DFT results

Within PBEsol+SOC, UAuGa (space group P63/mmc) is found to have a magnetization M of 0.82 μB per atom.

Mg2Cd2SSe3 (space group P3m1) was studied in DFT (LDA), where its harmonic average of the effective mass of holes over crystal directions equals 0.363 m₀.

KLaRu2O6 (space group P4/mmm) was studied in WC (remark: doubtful), where its magnetization M equals 0.00 μB per atom.

Ir2SbAsS2 (space group P21) (+2.25% shear strain between [100] and [010]) was studied in PET-OMAD-S (machine-learned potential), where its strain-induced change in total energy equals 2.107 meV atom⁻¹ and its τ_shear equals 1.785 GPa.

Within DFT-PBEsol, Li8Sn (space group I4/mmm) is found to have an average DOS within approximately ±0.2 eV of the Fermi level of 0.374 states/eV per atom, a C11 of 40.89 GPa, a C12 of 1.77 GPa, a C13 of 9.45 GPa, a C33 of 48.05 GPa and a C44 of 12.62 GPa.

Hf2InGe (space group P4/mmm) was studied in vdW-DF-C09 (remark: doubtful: it includes the strain energy of another functional's geometry), where its enthalpy of formation equals -0.33 eV per atom.

Within DFT-PBEsol, Cs2Ag2HfSe4 (space group C222) is found to have a CBM effective mass of 0.30 m₀.

PbNb6S16 (space group Amm2) was studied in SCAN+rVV10, where its average DOS within approximately ±0.4 eV of the Fermi level equals 0.292 states/eV per atom.

Within r²SCAN+D3(BJ), C10Br8 (space group P21/c) is found to have an enthalpy of formation of 0.11 eV per atom.

Within r²SCAN+D3(BJ), C10H2I2O2S2 (space group P21/c) (at 3 GPa) is found to have a maximum first-shell O–neighbour separation r_max of 1.227 Å and a ΔV/V_0 of -14.40 %.

Within DFT (LDA), MnFeCoPt (space group I-4m2) (on the lattice of MnFeCoNi) is found to have a magnetization M of 0.35 μB per atom.

BaIrPtO6 (space group P312) was studied in DFT-HSE06, where its calculated E_g equals 1.00 eV.

Co2CuSi2 (space group R3m) was studied in DFT-PBEsol, where its mean atomic volume equals 10.8 A^3/atom.

Within rMS-RPBEl, Ti2Nb2WRu3 (space group P4mm) is found to have an average DOS within approximately ±0.2 eV of the Fermi level of 0.510 states/eV per atom.

Within MACE-MPA-0 (machine-learned potential), Mn2STe (space group Pmc21) is found to have an enthalpy of formation of -0.32 eV per atom.

NbMoIr2Co4 (space group Amm2) was studied in AM05, where its average DOS within approximately ±0.2 eV of the Fermi level equals 0.826 states/eV per atom, its degree of spin polarisation around E_F equals 6.45 % and its max. atomic spin moment m_s equals 0.411 Bohr magnetons.